Computed values

crystal; method; remark; result
Pmn21 TaIrTe4(001)/Fm-3m Au(110) interface, coincidence cell 4; r2SCAN+rVV10; -; "work of separation 0.982 J m⁻²; shortest interatomic distance across the interface 2.66 Å; contact potential difference -0.620 eV"
P-6m2 LiPd(10-10) on Pnma LaYO3(100); r2SCAN+rVV10; this method failed a lab check: work of separation; work of separation 1.49 J m⁻²
P4/mmm K2PdCl4(001)/P21/c TaON(100) interface; r2SCAN+rVV10; -; "work of separation 0.214 J m⁻²; shortest interatomic distance across the interface 2.62 Å; potential step due to the interface dipole -0.969 eV"
Pm-3m CuAu3(100) on R3m InSe(0001); r2SCAN+rVV10; this method failed a lab check: work of separation; work of separation 0.702 J m⁻²